Computed values

Calculations on Rh(MeCp)(chd) adsorbed on Rh(111) precovered with 1.3 (MeCp) per nm² (1.57 nm² cell, chd: 1,3-cyclohexadiene) with RPBE//rev-vdW-DF2 (remark: the same calculation in rev-vdW-DF2 missed its lab check on clean surfaces) yield an E_ads (negative if bound) of 0.84 eV and a weakening of adsorption relative to the clean surface (positive if weaker) of 0.32 eV.

With ωB97M-V//r2SCAN+rVV10, we obtain for EtSH adsorbed on Si(100)-(2×1), with one Br on each dimer atom (molecularly adsorbed at 0.85 per nm²) (remark: not checked against measurements) an adsorption energy E_ads (negative = exothermic) of -0.33 eV.